Computed values

Within r2SCAN + T-matrix and Boltzmann transport, a potassium-on-silicon substitution in β-trisilicon tetranitride (1E20 defects/cm3 of charge -3, K shifted off its lattice site (interstitial-like, adjacent vacancy), phonon scattering by carriers not included) (remark: this method missed its lab check on dopants that give free carriers; this method makes the pure crystal's conductivity far too high; rough, as a distortion around the defect is nearly unstable) is found to have an average phonon-defect scattering rate at 2 THz due to the mass difference only of 0.020 ns⁻¹, an average phonon-defect scattering rate at 3 THz due to the mass difference only of 0.15 ns⁻¹, an average phonon-defect scattering rate at 4 THz due to the mass difference only of 0.38 ns⁻¹, an average phonon-defect scattering rate at 6 THz due to the mass difference only of 3.1 ns⁻¹, an average phonon-defect scattering rate at 8 THz due to the mass difference only of 9.4 ns⁻¹ and an average phonon-defect scattering rate at 12 THz due to the mass difference only of 9.5 ns⁻¹.